First-principles data

* HfZrO4 (space group P21), B on Zr's site: DD-RSH-CAM transition level above valence band (0/-1) 2.06 eV, transition level below conduction band (0/-1) 4.68 eV
* α-AlF3, Ge_Al center: DFT-HSE06 (remark: further charges may be stable) transition level above valence band (+1/-1) 6.44 eV, transition level below conduction band (+1/-1) 4.08 eV